DFT results

r2SCAN+rVV10 run on copper scandium telluride (CuScTe₂) (space group C2/m, No. 12) (remark: without LO-TO splitting) finished: highest Γ-point phonon frequency = 237 cm^-1
r2SCAN+U run on AlCrSbO6 (space group P42nm) (remark: without LO-TO splitting) finished: highest Γ-point phonon frequency = 808 cm^-1